Task: estimate the r2SCAN's bands fitted to HSE06's (with spin-orbit coupling) result for orthorhombic stannous telluride in No. 62 (temperature: 600, bands: hse06, carriers: electrons, doping: 19).
Answer: band gap of the bands used, in HSE06 with spin-orbit coupling 0.37 eV

Q: What does r2SCAN's bands fitted to HSE06's (with spin-orbit coupling) give for monoclinic ordered Mg0.25Cd0.5Zn0.25Sb in No. 7 (temperature: 600, bands: hse06, carriers: holes, doping: 19)?
A: The band gap of the bands used, in HSE06 with spin-orbit coupling is 0.67 eV.

Q: What does r2SCAN's bands fitted to HSE06's (with spin-orbit coupling) give for Na4InGa3Bi2Sb14 in Pm (temperature: 600, bands: hse06, carriers: electrons, doping: 19)?
A: The band gap of the bands used, in HSE06 with spin-orbit coupling is 0.48 eV.

Task: estimate the r2SCAN's bands fitted to HSE06's (with spin-orbit coupling) result for rhombohedral CdInAsS in No. 160.
Answer: band gap of the bands used, in HSE06 with spin-orbit coupling 0.88 eV

Q: What does r2SCAN's bands fitted to HSE06's (with spin-orbit coupling) give for rhombohedral ordered Sn0.2Ge0.8Te in No. 160 (temperature: 600, bands: hse06, carriers: electrons, doping: 19)?
A: The band gap of the bands used, in HSE06 with spin-orbit coupling is 0.38 eV.

Q: What does r2SCAN's bands fitted to HSE06's (with spin-orbit coupling) give for tetragonal Hg2SiTe4 in No. 82 (temperature: 600, bands: hse06, carriers: electrons, doping: 19)?
A: The band gap of the bands used, in HSE06 with spin-orbit coupling is 1.01 eV.

Q: What does r2SCAN's bands fitted to HSE06's (with spin-orbit coupling) give for orthorhombic LiGa6Si in No. 36?
A: The band gap of the bands used, in HSE06 with spin-orbit coupling is 1.27 eV.

Task: estimate the r2SCAN's bands fitted to HSE06's (with spin-orbit coupling) result for Mg3Cd5Se16 in P1 (temperature: 600, bands: hse06, carriers: holes, doping: 19).
Answer: band gap of the bands used, in HSE06 with spin-orbit coupling 1.82 eV

Task: estimate the r2SCAN's bands fitted to HSE06's (with spin-orbit coupling) result for tetragonal tungsten tetrabromide oxide in No. 79 (temperature: 600, bands: hse06, carriers: holes, doping: 19).
Answer: band gap of the bands used, in HSE06 with spin-orbit coupling 1.77 eV

Q: What does r2SCAN's bands fitted to HSE06's (with spin-orbit coupling) give for tetragonal Zn2BiSb3 in No. 76 (temperature: 900, bands: hse06, carriers: electrons, doping: 19)?
A: The band gap of the bands used, in HSE06 with spin-orbit coupling is 1.04 eV.

Q: What does r2SCAN's bands fitted to HSE06's (with spin-orbit coupling) give for AgScSe2 in R-3m (temperature: 300, bands: hse06, carriers: holes, doping: 19)?
A: The band gap of the bands used, in HSE06 with spin-orbit coupling is 1.80 eV.

Task: estimate the r2SCAN's bands fitted to HSE06's (with spin-orbit coupling) result for Cu2AuVSe4 in P-42m (temperature: 600, bands: hse06, carriers: holes, doping: 19).
Answer: band gap of the bands used, in HSE06 with spin-orbit coupling 1.35 eV

Task: estimate the r2SCAN's bands fitted to HSE06's (with spin-orbit coupling) result for rock-salt ScN in Fm-3m (temperature: 300, bands: hse06, carriers: holes, doping: 19).
Answer: band gap of the bands used, in HSE06 with spin-orbit coupling 0.89 eV

Q: What does r2SCAN's bands fitted to HSE06's (with spin-orbit coupling) give for triclinic OsW2Te4 in No. 2 (temperature: 600, bands: hse06, carriers: holes, doping: 19)?
A: The band gap of the bands used, in HSE06 with spin-orbit coupling is 0.49 eV.

Task: estimate the r2SCAN's bands fitted to HSE06's (with spin-orbit coupling) result for orthorhombic CsCuO in No. 62 (temperature: 600, bands: hse06, carriers: holes, doping: 19).
Answer: band gap of the bands used, in HSE06 with spin-orbit coupling 2.31 eV

Q: What does r2SCAN's bands fitted to HSE06's (with spin-orbit coupling) give for orthorhombic AuGaSe2 in No. 72 (temperature: 600, bands: hse06, carriers: holes, doping: 19)?
A: The band gap of the bands used, in HSE06 with spin-orbit coupling is 0.96 eV.

Task: estimate the r2SCAN's bands fitted to HSE06's (with spin-orbit coupling) result for SbP in Pnma (temperature: 600, bands: hse06, carriers: electrons, doping: 19).
Answer: band gap of the bands used, in HSE06 with spin-orbit coupling 0.33 eV

Task: estimate the r2SCAN's bands fitted to HSE06's (with spin-orbit coupling) result for tetragonal NaIn5Te8 in No. 119 (temperature: 600, bands: hse06, carriers: holes, doping: 19).
Answer: band gap of the bands used, in HSE06 with spin-orbit coupling 0.67 eV

Task: estimate the r2SCAN's bands fitted to HSE06's (with spin-orbit coupling) result for monoclinic indium sesquiselenide in No. 5 (temperature: 600, bands: hse06, carriers: electrons, doping: 19).
Answer: band gap of the bands used, in HSE06 with spin-orbit coupling 1.24 eV

Task: estimate the r2SCAN's bands fitted to HSE06's (with spin-orbit coupling) result for tetragonal AgZn2InTe4 in No. 121 (temperature: 900, bands: hse06, carriers: electrons, doping: 19).
Answer: band gap of the bands used, in HSE06 with spin-orbit coupling 1.27 eV

Task: estimate the r2SCAN's bands fitted to HSE06's (with spin-orbit coupling) result for Pb4Te2SeS in R-3m (temperature: 300, bands: hse06, carriers: electrons, doping: 19).
Answer: band gap of the bands used, in HSE06 with spin-orbit coupling 0.24 eV

Task: estimate the r2SCAN's bands fitted to HSE06's (with spin-orbit coupling) result for Cu3TaTe4 in P-43m (temperature: 600, bands: hse06, carriers: electrons, doping: 19).
Answer: band gap of the bands used, in HSE06 with spin-orbit coupling 1.58 eV

Task: estimate the r2SCAN's bands fitted to HSE06's (with spin-orbit coupling) result for hexagonal ordered W0.75Mo0.25Se2 in No. 187.
Answer: band gap of the bands used, in HSE06 with spin-orbit coupling 1.32 eV

Task: estimate the r2SCAN's bands fitted to HSE06's (with spin-orbit coupling) result for rhombohedral ordered Ga0.5Al0.5Sb in No. 160.
Answer: band gap of the bands used, in HSE06 with spin-orbit coupling 0.98 eV

Task: estimate the r2SCAN's bands fitted to HSE06's (with spin-orbit coupling) result for cubic Sc3Au3Sb4 in No. 220 (temperature: 600, bands: hse06, carriers: holes, doping: 19).
Answer: band gap of the bands used, in HSE06 with spin-orbit coupling 0.77 eV

Q: What does r2SCAN's bands fitted to HSE06's (with spin-orbit coupling) give for Hg2GeTe4 in I-4 (temperature: 600, bands: hse06, carriers: electrons, doping: 19)?
A: The band gap of the bands used, in HSE06 with spin-orbit coupling is 0.54 eV.

Task: estimate the r2SCAN's bands fitted to HSE06's (with spin-orbit coupling) result for tetragonal ordered In0.5Al0.5P in No. 122 (temperature: 300, bands: hse06, carriers: electrons, doping: 19).
Answer: band gap of the bands used, in HSE06 with spin-orbit coupling 2.32 eV

Q: What does r2SCAN's bands fitted to HSE06's (with spin-orbit coupling) give for trigonal CsCu3O2 in No. 164 (temperature: 600, bands: hse06, carriers: holes, doping: 19)?
A: The band gap of the bands used, in HSE06 with spin-orbit coupling is 2.76 eV.

Q: What does r2SCAN's bands fitted to HSE06's (with spin-orbit coupling) give for cubic Sc4C3 in No. 220?
A: The band gap of the bands used, in HSE06 with spin-orbit coupling is 1.01 eV.

Task: estimate the r2SCAN's bands fitted to HSE06's (with spin-orbit coupling) result for orthorhombic SnAs2 in No. 55 (temperature: 900, bands: hse06, carriers: holes, doping: 19).
Answer: band gap of the bands used, in HSE06 with spin-orbit coupling 0.88 eV

Q: What does r2SCAN's bands fitted to HSE06's (with spin-orbit coupling) give for orthorhombic KInSb4 in No. 43 (temperature: 300, bands: hse06, carriers: electrons, doping: 19)?
A: The band gap of the bands used, in HSE06 with spin-orbit coupling is 0.43 eV.

Q: What does r2SCAN's bands fitted to HSE06's (with spin-orbit coupling) give for orthorhombic ordered SnSe0.2S0.8 in No. 40 (temperature: 600, bands: hse06, carriers: holes, doping: 19)?
A: The band gap of the bands used, in HSE06 with spin-orbit coupling is 0.87 eV.